DFT results

HSE06 hybrid DFT predicts that AlBa₂PSi (space group P2₁/m, no. 11) has a heat of formation of -0.72 eV per atom.
r2SCAN+D3(BJ) gives AlSnTi₂ (space group P4/mmm, no. 123) an average DOS within approximately ±0.4 eV of the Fermi level of 0.655 states/eV per atom.
optPBE-vdW gives a W(Ti) center in Rh₂SnTi (space group I4/mmm, no. 139) (sublattice concentration 1/8) (remark: doubtful: it includes the strain energy of another functional's geometry) a ΔE_sub of 2.63 eV.
optB88-vdW gives AlPd₂Sr₂ (space group Fdd2, no. 43) an average DOS within approximately ±0.2 eV of the Fermi level of 0.539 states/eV per atom.
r2SCAN+D3(BJ) predicts that Au₂InPd (space group I-4m2, no. 119) has a volume per atom of 17.2 Å³ per atom.
HISS predicts that the (10-10) surface of AcOH (space group R-3m) (3.6 Å film) has a valence band maximum below the vacuum level of 5.85 eV.
WC gives Ni₃PtSb₄Sr₂ (space group P-4m2, no. 115) an average DOS within approximately ±0.4 eV of the Fermi level of 0.585 states/eV per atom.
PET-OMat-S (machine-learned potential) gives a neutral V(Sn) center (site 2 of 5) in Ge₉Si₂Sn₅ (space group Cm, no. 8) (48-site supercell, all Δμ = 0 relative to the elemental phases) a formation energy E_f of -0.06 eV.
HSE06 hybrid DFT gives a Se(S) center in Rb₂S₄Zn₃ (space group Ibam, no. 72) (sublattice concentration 1/16) a ΔE_sub of 0.15 eV.
optPBE-vdW gives Co₂Ni (space group I4/mmm, no. 139) an average DOS within approximately ±0.2 eV of the Fermi level of 1.111 states/eV per atom, a mean magnitude of the group velocity on the Fermi surface of 3.022 10⁵ m/s, a spin polarization around the Fermi energy of -73.38 % and a largest local spin magnetic moment μ_spin of 1.576 μB.
r2SCAN meta-GGA predicts that Ga2AlAs3 (space group F222) has a volume per atom of 18.6 Å³ per atom.
r2SCAN+D3(BJ) predicts that a neutral V(Al) center in AlGa₂InP₄ (space group I-4, no. 82) (40-site supercell, all Δμ = 0 relative to the elemental phases) has a formation energy E_f of 5.41 eV.
PET-OMat-S (machine-learned potential) predicts that Ge₄SiTa₃ (space group P-43m, no. 215) has a heat of formation of 0.86 eV per atom.
Stillinger-Weber (force field) predicts that STe₃Zn₄ (space group I-42m, no. 121) (remark: without LO-TO splitting) has a highest Γ-point phonon frequency of 413 cm⁻¹.
DFT (PBEsol) predicts that Al₂In₃P₄Sb (space group R3m, no. 160) has a calculated direct band gap of 0.351 eV.
HSE06 hybrid DFT gives a neutral V(Ag) center (site 2 of 3) in Ag₅Al (space group P4/mmm, no. 123) (24 atoms per supercell) an average DOS within approximately ±0.4 eV of the Fermi level of 0.261 states/eV per atom.
r2SCAN meta-GGA predicts that Li substituting for Zr (8-fold site) in Zr3GeO8 (space group I-42m) (1 in 6) has a ΔE_sub of 12.36 eV.
PET-OMat-S (machine-learned potential) gives a Mg(Mo) center in molybdenum monoboride (space group C2/c, no. 15) (sublattice concentration 1/14) a ΔE_sub of 1.17 eV.
HSE06 hybrid DFT gives CaNiSb₂(100) (space group P4/nmm, no. 129) (thickness t = 8.6 Å) (remark: doubtful: it includes the strain energy of another functional's geometry) a surface energy γ of 0.57 J/m2.
DFT (PBEsol) predicts that a P(Te) center in β-tellurium(VI) oxide (sublattice concentration 1/8) has a net magnetic moment of the simulation cell (spin only) of 0.999 μB and a largest local spin magnetic moment μ_spin of 0.136 μB.
HSE06 hybrid DFT gives a neutral O interstitial in Ta4NbMo3 (space group Pmmm) (32-atom cell) an average DOS within approximately ±0.4 eV of the Fermi level of 0.652 states/eV per atom.
r2SCAN+rVV10 gives a neutral O interstitial in β-MnO2 (space group P42/mnm) (24-atom cell, Mn-rich) (remark: doubtful: it includes the strain energy of another functional's geometry) a formation energy E_f of 9.03 eV.
HSE06 hybrid DFT gives CCo₂NiSc (space group P4/mmm, no. 123) an average DOS within approximately ±0.4 eV of the Fermi level of 0.295 states/eV per atom.
HSE06 hybrid DFT gives an Au(Cu) center (next to 7 La and 2 Ru) in Cu₃La₄Ru (space group Pmm2, no. 25) (sublattice concentration 1/12) a ΔE_sub of -1.27 eV.